According to r2SCAN+rVV10, trigonal ordered K0.5Na2.5Bi in P3m1, trigonal has a n(K 3p) per atom summed over filled states of 6.0, a band center ε_3p − E_VBM of occupied K states of -14.57 eV, a n(Bi 6s) per atom summed over filled states of 1.8, a band center ε_6s − E_VBM of occupied Bi states of -9.48 eV, a n(Bi 6p) per atom summed over filled states of 4.7 and a band center ε_6p − E_VBM of occupied Bi states of -0.85 eV.

According to r2SCAN+rVV10, 3R-MoS2 has a n(Mo 4d) per atom summed over filled states of 5.1, a band center ε_4d − E_VBM of occupied Mo states of -3.73 eV, a n(S 3p) per atom summed over filled states of 4.3 and a band center ε_3p − E_VBM of occupied S states of -3.97 eV.

At the DFT (r2SCAN) level, monoclinic LiCa2YSe4 in P2/m, monoclinic shows a n(Y 4d) per atom summed over filled states of 1.8, a n(Se 4p) per atom summed over filled states of 5.2 and a band center ε_4p − E_VBM of occupied Se states of -1.76 eV.

At the DFT (r2SCAN) level, Zr4NbNi5Sn5 in R3m shows a n(Sn 5s) per atom summed over filled states of 1.3, a Sn 5s-band center vs. EF (occupied states) of -8.57 eV, a n(Sn 5p) per atom summed over filled states of 3.1 and a Sn 5p-band center vs. EF (occupied states) of -3.39 eV.

According to DFT (r2SCAN), SrCu2GaAl in Imm2 has a n(Al 3p) per atom summed over filled states of 2.6 and an Al 3p-band center vs. EF (occupied states) of -2.72 eV.

At the r2SCAN+U level, monoclinic Fe2P2O7·2H2O in P2_1/c, monoclinic shows a n(Fe 3d) per atom summed over filled states of 6.2, a band center ε_3d − E_VBM of occupied Fe states of -3.29 eV, a n(H 1s) per atom summed over filled states of 0.3, a band center ε_1s − E_VBM of occupied H states of -8.79 eV, a n(P 3p) per atom summed over filled states of 1.1 and a band center ε_3p − E_VBM of occupied P states of -7.21 eV.

At the DFT (r2SCAN) level, Ti4RuZn3 in P4/mmm shows a n(Ti 3d) per atom summed over filled states of 3.1, a Ti 3d-band center vs. EF (occupied states) of -1.71 eV, a n(Ru 4d) per atom summed over filled states of 7.4, a Ru 4d-band center vs. EF (occupied states) of -3.06 eV, a n(Zn 3d) per atom summed over filled states of 9.9 and a Zn 3d-band center vs. EF (occupied states) of -7.33 eV.

At the DFT (r2SCAN) level, monoclinic Sr6Ag3Ge5 in Cm, monoclinic shows a n(Ag 4d) per atom summed over filled states of 9.9, an Ag 4d-band center vs. EF (occupied states) of -4.88 eV, a n(Ge 4s) per atom summed over filled states of 1.6, a Ge 4s-band center vs. EF (occupied states) of -8.09 eV, a n(Ge 4p) per atom summed over filled states of 3.7 and a Ge 4p-band center vs. EF (occupied states) of -1.86 eV.

According to DFT (r2SCAN), Ta2BAs in P63/mmc has a n(Ta 5d) per atom summed over filled states of 3.9, a Ta 5d-band center vs. EF (occupied states) of -3.26 eV, a n(B 2p) per atom summed over filled states of 2.6, a B 2p-band center vs. EF (occupied states) of -3.35 eV, a n(As 4s) per atom summed over filled states of 1.5 and an As 4s-band center vs. EF (occupied states) of -11.88 eV.

At the DFT (r2SCAN) level, orthorhombic Zr3CoIr2ZnAl2 in Amm2, orthorhombic shows a n(Zn 3d) per atom summed over filled states of 9.9, a Zn 3d-band center vs. EF (occupied states) of -7.11 eV, a n(Al 3p) per atom summed over filled states of 2.4 and an Al 3p-band center vs. EF (occupied states) of -3.06 eV.

At the r2SCAN+U level, tetragonal Sr8Cr3RuO16 in I422, tetragonal shows a n(Cr 3d) per atom summed over filled states of 4.0, a band center ε_3d − E_VBM of occupied Cr states of -3.21 eV, a n(Ru 4d) per atom summed over filled states of 5.6, a band center ε_4d − E_VBM of occupied Ru states of -4.63 eV, a n(O 2p) per atom summed over filled states of 5.1 and a band center ε_2p − E_VBM of occupied O states of -2.83 eV.

At the r2SCAN+rVV10 level, C15H18Cl2O in C2 shows a n(C 2p) per atom summed over filled states of 2.9, a band center ε_2p − E_VBM of occupied C states of -4.57 eV, a n(H 1s) per atom summed over filled states of 0.7, a band center ε_1s − E_VBM of occupied H states of -4.98 eV, a n(O 2p) per atom summed over filled states of 4.2 and a band center ε_2p − E_VBM of occupied O states of -4.74 eV.

According to DFT (r2SCAN), CePa8 in I4/mmm has a n(Pa 5f) per atom summed over filled states of 1.6 and a Pa 5f-band center vs. EF (occupied states) of -1.05 eV.

According to DFT (r2SCAN), tetragonal ZnInAlS4 in I-4, tetragonal has a n(S 3p) per atom summed over filled states of 4.8 and a band center ε_3p − E_VBM of occupied S states of -2.09 eV.

At the DFT (r2SCAN) level, cubic RhIrZnGe in F-43m, cubic shows a n(Rh 4d) per atom summed over filled states of 8.5, a Rh 4d-band center vs. EF (occupied states) of -3.30 eV, a n(Ir 5d) per atom summed over filled states of 8.3, an Ir 5d-band center vs. EF (occupied states) of -3.56 eV, a n(Zn 3d) per atom summed over filled states of 10 and a Zn 3d-band center vs. EF (occupied states) of -7.95 eV.

According to DFT (r2SCAN), CaHfAu2 in P4/mmm has a n(Hf 5d) per atom summed over filled states of 3.2, a Hf 5d-band center vs. EF (occupied states) of -3.11 eV, a n(Au 5d) per atom summed over filled states of 9.6 and an Au 5d-band center vs. EF (occupied states) of -5.29 eV.

At the DFT (r2SCAN) level, RhIrCuGa in F-43m shows a n(Rh 4d) per atom summed over filled states of 8.4, a Rh 4d-band center vs. EF (occupied states) of -2.40 eV, a n(Ir 5d) per atom summed over filled states of 8.1, an Ir 5d-band center vs. EF (occupied states) of -2.63 eV, a n(Cu 3d) per atom summed over filled states of 9.7 and a Cu 3d-band center vs. EF (occupied states) of -2.59 eV.

At the r2SCAN+rVV10 level, triclinic C12H12N8NiO in P-1, triclinic shows a n(Ni 3d) per atom summed over filled states of 8.5, a band center ε_3d − E_VBM of occupied Ni states of -1.39 eV, a n(C 2p) per atom summed over filled states of 2.7, a band center ε_2p − E_VBM of occupied C states of -4.89 eV, a n(O 2p) per atom summed over filled states of 5.1 and a band center ε_2p − E_VBM of occupied O states of -3.42 eV.

At the r2SCAN+rVV10 level, K2ReI2Br4 in C2/m shows a n(Br 4p) per atom summed over filled states of 5.4 and a band center ε_4p − E_VBM of occupied Br states of -2.25 eV.

According to DFT (r2SCAN), orthorhombic ScTiB4 in Immm, orthorhombic has a n(Sc 3d) per atom summed over filled states of 1.9, a Sc 3d-band center vs. EF (occupied states) of -2.91 eV, a n(Ti 3d) per atom summed over filled states of 2.8, a Ti 3d-band center vs. EF (occupied states) of -2.29 eV, a n(B 2p) per atom summed over filled states of 2.6 and a B 2p-band center vs. EF (occupied states) of -4.07 eV.

At the DFT (r2SCAN) level, monoclinic SrGa2O4 in P2_1, monoclinic shows a n(Ga 4s) per atom summed over filled states of 0.5, a band center ε_4s − E_VBM of occupied Ga states of -4.96 eV, a n(Ga 4p) per atom summed over filled states of 0.8, a band center ε_4p − E_VBM of occupied Ga states of -2.77 eV, a n(O 2p) per atom summed over filled states of 5.1 and a band center ε_2p − E_VBM of occupied O states of -1.56 eV.

According to DFT (r2SCAN), Y2CoPt3Ge4 in P-4m2 has a n(Y 4d) per atom summed over filled states of 2.0, an Y 4d-band center vs. EF (occupied states) of -2.73 eV, a n(Co 3d) per atom summed over filled states of 7.8, a Co 3d-band center vs. EF (occupied states) of -2.02 eV, a n(Pt 5d) per atom summed over filled states of 9.0 and a Pt 5d-band center vs. EF (occupied states) of -4.24 eV.

At the r2SCAN+rVV10 level, monoclinic C5H9Cl2O3V in C2/c, monoclinic shows a n(V 3d) per atom summed over filled states of 3.1, a band center ε_3d − E_VBM of occupied V states of -3.16 eV, a n(H 1s) per atom summed over filled states of 0.7, a band center ε_1s − E_VBM of occupied H states of -4.45 eV, a n(C 2p) per atom summed over filled states of 2.9 and a band center ε_2p − E_VBM of occupied C states of -4.13 eV.

According to DFT (r2SCAN), tetragonal Lu3Ir2Hg in P4/mmm, tetragonal has a n(Lu 5d) per atom summed over filled states of 2.3, a Lu 5d-band center vs. EF (occupied states) of -2.98 eV, a n(Lu 4f) per atom summed over filled states of 14, a Lu 4f-band center vs. EF (occupied states) of -4.86 eV, a n(Ir 5d) per atom summed over filled states of 8.0 and an Ir 5d-band center vs. EF (occupied states) of -2.92 eV.